DFT results

According to DFT-r2SCAN, Hg2SeS [P1] (remark: doubtful: it includes the strain energy of another functional's geometry) has an alloy formation enthalpy from the P3221 parent compounds HgSe and HgS of 4.865 meV per atom.